(100)-oriented ordered W0.5Mo0.5C surface in Imm2, 7.2 Å thin film | r²SCAN | vacuum work function: 4.49 eV
(110)-oriented Cr4Mo3 surface in I4/mmm, 8.4 Å thin film | r²SCAN | vacuum work function: 4.70 eV
(100)-oriented InMg2Ba6 surface in Fmmm, 12.1 Å thin film | HSE06 | vacuum work function: 2.53 eV
Sc2Ag2C, (11-20) film, about 10 Å thick (on the ordered crystal's own axes), with Hf for the outermost Sc | HSE06 (remark: doubtful: this k-mesh is coarse for a metal) | vacuum work function: 3.55 eV
CaNi2Ga in P63/mmc, (11-20) surface, 10.2 Å film | GGA-PBEsol | vacuum work function: 3.93 eV
Ti6RuFe in I4/mmm, (100) surface, 4.2 Å film | r²SCAN | vacuum work function: 4.09 eV
(11-20)-oriented RhSrAs surface in P63/mmc, 8.3 Å thin film | HSE06 | vacuum work function: 3.42 eV
(110)-oriented Cr5Mo4 surface in I4/mmm, 18.9 Å thin film | LDA | vacuum work function: 4.54 eV